[r2SCAN + SOC] GaInN2 in Pmc2_1: valence spin splitting = 0.00 meV, conduction spin splitting = 0.00 meV
[r2SCAN+U] MgNiO6Si2 in C2/c: electrons per atom (filled shells, Ni 3d) = 8.2, band centre from the valence band top (filled shells, Ni 3d) = -2.05 eV, electrons per atom (filled shells, Si 3p) = 0.9, band centre from the valence band top (filled shells, Si 3p) = -5.03 eV, electrons per atom (filled shells, O 2p) = 5.2, band centre from the valence band top (filled shells, O 2p) = -3.26 eV